atomic Cl adsorbed on bare Ni(100), coverage 1.04 per nm²
functional: rev-vdW-DF2
shortest bond from adsorbate Cl to surface Ni: 2.34 Å

SiHCl3 adsorbed on bare NiSi(010), in the setting Pnma, whose b is the shortest axis, coverage 0.89 per nm², intact
functional: rev-vdW-DF2
remark: may include a relaxation of the slab itself; the thin slab distorts; the surface is metastable, as it has a lower form; at best metastable, as a reacted form is lower in r2SCAN+rVV10
shortest bond from adsorbate Cl to surface Ni: 2.29 Å

SiCl2F2 adsorbed on Ni-terminated δ-Ni2Si(100) (axes b < a < c)
functional: rev-vdW-DF2
shortest Cl–Ni bond length between adsorbate and surface: 2.37 Å
longest intra-adsorbate F-Si bond length: 1.58 Å
Si-Cl bond length of the adsorbed species: 2.05 Å